Simulation summary

At the ωB97M-V without VV10//ωB97X-D3(BJ) level, gaseous SnH2(OH) (name: dihydrido(hydroxo)tin) shows a μ_tot of 1.77 D.
At the ωB97X-D3(BJ) level, gaseous SiF3I shows a μ_tot of 1.22 D.
At the ωB97M-V without VV10//ωB97X-D3(BJ) level, gaseous CuCl (name: copper monochloride) shows a μ_tot of 5.22 D.
According to PBE0-D3(BJ), gaseous P(iBu)Cl2 has a molecular dipole of 2.53 D, an energy of the highest-lying occupied molecular orbital of -7.34 eV, a calculated HOMO-LUMO energy gap of 6.42 eV, a zero-point vibrational energy (ZPVE) of 331.3 kJ mol⁻¹, a standard entropy S° at 298 K of 409 J/(mol K) and a calculated harmonic wavenumber of the strongest IR absorption band of 515 1/cm.
At the scalar-relativistic r2SCAN level, the Cr + Ni system (two neutral atoms in free space) (lowest-lying state found, taken as positive with the positive pole at Ni) shows an electric dipole moment μ(r = 0.25 Å) of -0.55 D, an electric dipole moment μ(r = 0.3 Å) of 0.41 D, an electric dipole moment μ(r = 0.35 Å) of -1.77 D, an electric dipole moment μ(r = 0.4 Å) of -2.87 D, an electric dipole moment μ(r = 0.45 Å) of -2.40 D and an electric dipole moment μ(r = 0.5 Å) of -2.58 D.
According to ωB97M-V without VV10//ωB97X-D3(BJ), gaseous CF3CO (name: trifluoroacetyl radical) has a μ_tot of 0.38 D.
At the ωB97M-V without VV10//ωB97X-D3(BJ) level, gaseous PtBr2(CO) (name: dibromo(carbonyl)platinum) shows a μ_tot of 0.81 D.
According to scalar-relativistic r2SCAN, the Y + Xe system (two neutral atoms in free space) (lowest-lying state found, taken as positive with the positive pole at Xe) has an electric dipole moment μ(r = 2.4 Å) of 2.50 D, an electric dipole moment μ(r = 2.6 Å) of 2.77 D, an electric dipole moment μ(r = 2.8 Å) of 2.84 D, an electric dipole moment μ(r = 3 Å) of 2.69 D, an electric dipole moment μ(r = 3.25 Å) of 2.31 D and an electric dipole moment μ(r = 3.5 Å) of 1.82 D.